Simulation summary

LiO₂I in P4₂/ncm, no. 138 by PBEsol+D3 -> lowest optical phonon at the zone centre (negative if imaginary) 72.53 cm⁻¹
Mn₄Se₂STe in I4̄2m, no. 121, on the lattice of Zn4Se2STe by DFT-PBEsol -> calculated band gap 0.00 eV